Simulation summary

HSE predicts that a Si dangling bond (backed by two Si and one O) with As in place of the Si near the interface of HfO2/SiO2 on Si(001) (0.6 Å into the Si from interface 1, the upper (001) face of Si against SiO2) (remark: one site in one model; one charge is only metastable; this method missed its lab check) has an E_t − E_v (0/-1), Si of 1.51 eV, an E_t − E_v (0/-2), Si of 1.34 eV and an E_t − E_v (-1/-2), Si of 1.17 eV. HSE predicts that interstitial H near the SiO2/Si(110) interface (0.1 Å into the Si from interface 2, bonded to 2 Si at charge +1, bonded to 1 Si at charge -1) (remark: one site in one model; a metastable level; its depth differs with its charge; this method missed its lab check) has an E_t − E_v (+1/0), Si of 0.95 eV, a trap depth below the Si conduction band, +1/0 transition of 0.18 eV, a Fermi level above the amorphous SiO2 VBM at which charge states +1 and 0 have equal formation energy of 4.55 eV and a separation between the amorphous SiO2 conduction-band edge and the +1/0 trap level, E_C − E_t of 2.92 eV. TASK predicts that an N DB with two Si back bonds near the Si4O5N2/(001) Si interface (4.5 Å into the amorphous Si4O5N2 from interface 2) (remark: one site in one model; one charge is only metastable; the same calculation in HSE06 missed its lab check) has an E_t − E_v (0/-1), Si of -0.77 eV. r²SCAN gives B_Si at a Si dangling-bond site backed by three Si atoms near the Si(001)/HfO2 interface (0.6 Å into the Si from interface 1, the upper (001) face of Si against HfO2) (remark: one site in one model; one charge is only metastable; the same calculation in HSE06 missed its lab check) an E_t − E_v (-1/-2), Si of 1.28 eV. HSE gives interstitial H near the Si3N4/Si(001) interface (1.6 Å into the Si from interface 2, bonded to 2 Si at charge +1, bonded to 1 Si at charge -1) (remark: one site in one model; this method missed its lab check) an E_t − E_v (+1/-1), Si of 1.10 eV, a trap depth below the Si conduction band, +1/-1 transition of 0.03 eV, a Fermi level above the amorphous Si3N4 VBM at which charge states +1 and -1 have equal formation energy of 2.52 eV and a separation between the amorphous Si3N4 conduction-band edge and the +1/-1 trap level, E_C − E_t of 1.92 eV.